DFT results

Within r2SCAN, ScTi5Fe4Cu2 (I4/mmm, No. 139) is found to have an E_f of -0.11 eV/atom. Within PBEsol, NaLu2NbO6 (P21/c, No. 14) is found to have an E_f of -3.03 eV/atom. Ge5Se5S (Cm, No. 8) was studied in WC (remark: doubtful: it includes the strain energy of another functional's geometry), where its E_f equals -0.24 eV/atom. Cu3GaTe4 (I-42m, No. 121) was studied in vdW-DF-cx (remark: doubtful: it includes the strain energy of another functional's geometry), where its E_f equals 0.01 eV/atom. Ta2Zn2C (R-3m, No. 166) was studied in SevenNet-l3i5 (machine-learned potential), where its E_f equals -0.24 eV/atom. Within PET-MAD-S 1.6 (machine-learned potential), TaTiNb5Pd (Immm, No. 71) is found to have an E_f of -0.04 eV/atom. Within MACE-MPA-0 (machine-learned potential), Y5NiS4 (I4/m, No. 87) is found to have an E_f of -1.68 eV/atom. Cu7PtIn (Imm2, No. 44) was studied in r2SCAN, where its E_f equals -0.07 eV/atom. Sc2S2Se (Immm) was studied in r2SCAN, where its E_f equals -2.12 eV/atom. Mg4Sn3GeP8 (P1) was studied in r2SCAN, where its E_f equals -0.40 eV/atom. Within PBEsol, La6Pt2Au (P-31m) is found to have an E_f of -0.54 eV/atom. ordered In0.25Ga0.75P (P3m1, No. 156) was studied in r2SCAN, where its E_f equals -0.44 eV/atom.